DFT results

Task: estimate the r²SCAN result for an O atom (bonded to 2 In and 1 Ga; 2.82 Å from the defect) at an O vacancy (charge +2; the missing O was bonded to 1 In, 1 Ga and 1 Zn; nearest metals In at 1.7 Å, Zn at 2.1 Å, Zn at 3.0 Å, Ga at 3.1 Å and Ga at 3.4 Å) in amorphous InGaZnO4 (remark: not checked against measurements; a learned potential made the glass; includes a lasting rearrangement of the glass; without the cell's charged background, about 0.2 eV higher per unit of positive charge; with the core hole its sign may differ).
Answer: initial-state contribution to the O 1s binding energy shift from the average over O atoms in the defect-free film 0.34 eV and initial-state O 1s core-level shift (CLS) from the same atom's binding energy in the pristine structure -0.08 eV

Q: What does r²SCAN give for an O atom (bonded to 2 In, 1 Ga and 1 Zn; 3.57 Å from the defect) at interstitial H (charge +1; as a hydroxyl; nearest metals Zn at 2.4 Å, In at 2.5 Å, Ga at 2.5 Å, Ga at 2.5 Å and Zn at 2.6 Å) in amorphous indium gallium zinc oxide with an atomic ratio of In:Ga:Zn = 2:1:2 (remark: not checked against measurements; a learned potential made the glass; without the cell's charged background, about 0.2 eV higher per unit of positive charge; with the core hole its sign may differ)?
A: The initial-state contribution to the O 1s binding energy shift from the average over O atoms in the defect-free film is 0.32 eV and the initial-state O 1s core-level shift (CLS) from the same atom's binding energy in the pristine structure is 0.07 eV.

Task: estimate the r²SCAN result for an O atom (bonded to 3 In and 1 Zn; 2.91 Å from the defect) at interstitial H (charge +1; as a hydroxyl; nearest metals Zn at 2.3 Å, Zn at 2.6 Å, Zn at 2.7 Å, In at 2.8 Å and In at 2.8 Å) in amorphous indium gallium zinc oxide with an atomic ratio of In:Ga:Zn = 4:2:3 (remark: not checked against measurements; a learned potential made the glass; without the cell's charged background, about 0.2 eV higher per unit of positive charge; with the core hole its sign may differ).
Answer: initial-state contribution to the O 1s binding energy shift from the average over O atoms in the defect-free film 0.54 eV and initial-state O 1s core-level shift (CLS) from the same atom's binding energy in the pristine structure 0.16 eV

Q: What does r²SCAN give for an O atom (bonded to 1 In, 1 Ga and 2 Zn; 3.36 Å from the defect) at an O vacancy (charge +2; the missing O was bonded to 3 In and 1 Zn; nearest metals In at 2.4 Å, In at 2.4 Å, In at 2.5 Å, Zn at 2.5 Å and Zn at 3.2 Å) in amorphous indium gallium zinc oxide with an atomic ratio of In:Ga:Zn = 4:1:1 (remark: not checked against measurements; a learned potential made the glass; without the cell's charged background, about 0.2 eV higher per unit of positive charge; with the core hole its sign may differ)?
A: The initial-state contribution to the O 1s binding energy shift from the average over O atoms in the defect-free film is 0.00 eV and the initial-state O 1s core-level shift (CLS) from the same atom's binding energy in the pristine structure is 0.11 eV.

Task: estimate the r²SCAN result for an O atom (bonded to 1 In and 2 Zn; to 1 In and 3 Zn without the defect; 2.44 Å from the defect) at an O vacancy (charge 0; the missing O was bonded to 1 Ga and 3 Zn; nearest metals Zn at 1.5 Å, Ga at 1.6 Å, Zn at 2.2 Å, Zn at 2.6 Å and Zn at 2.8 Å) in amorphous indium gallium zinc oxide with an atomic ratio of In:Ga:Zn = 1:1:4 (remark: not checked against measurements; a learned potential made the glass; includes a lasting rearrangement of the glass; with the core hole its sign may differ).
Answer: initial-state contribution to the O 1s binding energy shift from the average over O atoms in the defect-free film -0.46 eV and initial-state O 1s core-level shift (CLS) from the same atom's binding energy in the pristine structure -0.04 eV

Task: estimate the r²SCAN result for an O atom (bonded to 4 In; to 3 In without the defect; 2.54 Å from the defect) at an O vacancy holding two H (charge 0; as two H on metals; the missing O was bonded to 3 In and 1 Zn; nearest metals In at 2.1 Å, In at 2.2 Å, Zn at 2.3 Å, In at 3.1 Å and In at 3.2 Å) in amorphous indium gallium zinc oxide with an atomic ratio of In:Ga:Zn = 10:1:1 (remark: not checked against measurements; a learned potential made the glass; with the core hole its sign may differ).
Answer: initial-state contribution to the O 1s binding energy shift from the average over O atoms in the defect-free film -0.07 eV and initial-state O 1s core-level shift (CLS) from the same atom's binding energy in the pristine structure -0.06 eV

Q: What does r²SCAN give for an O atom (bonded to 3 Ga and 1 Zn; 2.87 Å from the defect) at an O vacancy (charge 0; the missing O was bonded to 1 In, 1 Ga and 1 Zn; nearest metals Ga at 1.4 Å, Zn at 1.6 Å, In at 2.4 Å, Ga at 3.1 Å and In at 3.4 Å) in amorphous In-Ga-Zn oxide (In:Ga:Zn = 1:3:2) (remark: not checked against measurements; a learned potential made the glass; with the core hole its sign may differ)?
A: The initial-state contribution to the O 1s binding energy shift from the average over O atoms in the defect-free film is 0.36 eV and the initial-state O 1s core-level shift (CLS) from the same atom's binding energy in the pristine structure is -0.04 eV.

Task: estimate the r²SCAN result for an O atom (bonded to 4 Zn; 2.56 Å from the defect) at an O vacancy holding one H (charge +1; as H on metal; the missing O was bonded to 1 In, 1 Ga and 2 Zn; nearest metals Zn at 1.6 Å, In at 2.0 Å, Ga at 2.5 Å, Zn at 3.1 Å and Zn at 3.3 Å) in amorphous In-Ga-Zn oxide (In:Ga:Zn = 1:1:2) (remark: not checked against measurements; a learned potential made the glass; includes a lasting rearrangement of the glass; without the cell's charged background, about 0.2 eV higher per unit of positive charge; with the core hole its sign may differ).
Answer: initial-state contribution to the O 1s binding energy shift from the average over O atoms in the defect-free film 0.51 eV and initial-state O 1s core-level shift (CLS) from the same atom's binding energy in the pristine structure 0.25 eV

Task: estimate the r²SCAN result for an O atom (bonded to 2 In and 2 Zn; 2.80 Å from the defect) at an O vacancy holding one H (charge -1; as H on metal; the missing O was bonded to 1 In and 3 Zn; nearest metals Zn at 1.6 Å, Zn at 1.8 Å, In at 2.0 Å, Zn at 2.2 Å and Zn at 3.1 Å) in amorphous indium gallium zinc oxide with an atomic ratio of In:Ga:Zn = 5:1:6 (remark: not checked against measurements; a learned potential made the glass; it may ionize in a larger cell; metals trap two of the electrons, and in HSE06 such forms are almost never as stable as charge +1; without the cell's charged background, about 0.2 eV higher per unit of positive charge; with the core hole its sign may differ).
Answer: initial-state contribution to the O 1s binding energy shift from the average over O atoms in the defect-free film 0.05 eV and initial-state O 1s core-level shift (CLS) from the same atom's binding energy in the pristine structure 0.41 eV

Task: estimate the r²SCAN result for an O atom (bonded to 2 Ga and 1 Zn; 2.85 Å from the defect) at interstitial H (charge -1; as a hydroxyl; nearest metals Ga at 2.6 Å, Zn at 2.7 Å, Ga at 3.1 Å, Ga at 3.2 Å and Ga at 3.3 Å) in amorphous gallium zinc oxide with an atomic Ga:Zn ratio of 5:1 (remark: not checked against measurements; a learned potential made the glass; metals trap two of the electrons, and in HSE06 such forms are almost never as stable as charge +1; includes a lasting rearrangement of the glass; without the cell's charged background, about 0.2 eV higher per unit of positive charge; with the core hole its sign may differ).
Answer: initial-state contribution to the O 1s binding energy shift from the average over O atoms in the defect-free film -0.20 eV and initial-state O 1s core-level shift (CLS) from the same atom's binding energy in the pristine structure 0.22 eV

Q: What does r²SCAN give for an O atom (bonded to 2 In and 2 Ga; 2.92 Å from the defect) at interstitial H (charge -1; as a hydroxyl; nearest metals Ga at 2.6 Å, In at 2.7 Å, In at 2.8 Å, In at 2.9 Å and Zn at 2.9 Å) in amorphous indium gallium zinc oxide with an atomic ratio of In:Ga:Zn = 1:4:1 (remark: not checked against measurements; a learned potential made the glass; metals trap two of the electrons, and in HSE06 such forms are almost never as stable as charge +1; includes a lasting rearrangement of the glass; without the cell's charged background, about 0.2 eV higher per unit of positive charge; with the core hole its sign may differ)?
A: The initial-state contribution to the O 1s binding energy shift from the average over O atoms in the defect-free film is 0.24 eV and the initial-state O 1s core-level shift (CLS) from the same atom's binding energy in the pristine structure is -0.33 eV.

Q: What does r²SCAN give for an O atom (bonded to 2 In and 2 Ga; 3.28 Å from the defect) at interstitial H (charge +1; as a hydroxyl; nearest metals Ga at 2.3 Å, Ga at 2.5 Å, In at 2.7 Å, In at 3.1 Å and In at 3.3 Å) in amorphous indium gallium oxide with an atomic In:Ga ratio of 2:1 (remark: not checked against measurements; a learned potential made the glass; includes a lasting rearrangement of the glass; without the cell's charged background, about 0.2 eV higher per unit of positive charge; with the core hole its sign may differ)?
A: The initial-state contribution to the O 1s binding energy shift from the average over O atoms in the defect-free film is 0.73 eV and the initial-state O 1s core-level shift (CLS) from the same atom's binding energy in the pristine structure is -0.15 eV.

Q: What does r²SCAN give for an O atom (neighbours Ga at 1.89 Å (which has 4 O), Ga at 1.89 Å (4 O), Ga at 1.91 Å (5 O)) in amorphous indium gallium oxide with an atomic In:Ga ratio of 1:5 (defect-free quenched configuration #1) (remark: not checked against measurements; a learned potential made the glass)?
A: The initial-state contribution to the O 1s binding energy shift from the average over O atoms in the defect-free film is 0.21 eV.

Task: estimate the r²SCAN result for an O atom (bonded to 2 Ga and 1 Zn; 2.89 Å from the defect) at interstitial H (charge +1; as a hydroxyl; nearest metals Ga at 2.4 Å, Ga at 2.4 Å, Zn at 2.4 Å, Ga at 2.7 Å and Zn at 2.8 Å) in amorphous indium gallium zinc oxide with an atomic ratio of In:Ga:Zn = 1:2:1 (remark: not checked against measurements; a learned potential made the glass; without the cell's charged background, about 0.2 eV higher per unit of positive charge; with the core hole its sign may differ).
Answer: initial-state contribution to the O 1s binding energy shift from the average over O atoms in the defect-free film 0.14 eV and initial-state O 1s core-level shift (CLS) from the same atom's binding energy in the pristine structure 0.07 eV

Task: estimate the r²SCAN result for an O atom (bonded to 2 In and 2 Ga; 3.16 Å from the defect) at interstitial H (charge -1; as H on metal; nearest metals In at 1.8 Å, Ga at 2.1 Å, Ga at 3.1 Å, Ga at 3.4 Å and Ga at 3.7 Å) in amorphous indium gallium oxide with an atomic In:Ga ratio of 1:2 (remark: not checked against measurements; a learned potential made the glass; usually not the lowest form at this charge; without the cell's charged background, about 0.2 eV higher per unit of positive charge; with the core hole its sign may differ).
Answer: initial-state contribution to the O 1s binding energy shift from the average over O atoms in the defect-free film -0.57 eV and initial-state O 1s core-level shift (CLS) from the same atom's binding energy in the pristine structure -0.21 eV

Q: What does r²SCAN give for an O atom (bonded to 3 In and 1 Zn; to 2 In and 2 Zn without the defect; 2.52 Å from the defect) at an O vacancy holding one H (charge -1; as H on metal; the missing O was bonded to 3 In and 1 Zn; nearest metals In at 1.8 Å, In at 2.0 Å, Zn at 2.1 Å, In at 3.2 Å and In at 3.4 Å) in amorphous indium zinc oxide with an atomic In:Zn ratio of 2:1 (remark: not checked against measurements; a learned potential made the glass; it may ionize in a larger cell; metals trap two of the electrons, and in HSE06 such forms are almost never as stable as charge +1; includes a lasting rearrangement of the glass; without the cell's charged background, about 0.2 eV higher per unit of positive charge; with the core hole its sign may differ)?
A: The initial-state contribution to the O 1s binding energy shift from the average over O atoms in the defect-free film is -0.08 eV and the initial-state O 1s core-level shift (CLS) from the same atom's binding energy in the pristine structure is 0.10 eV.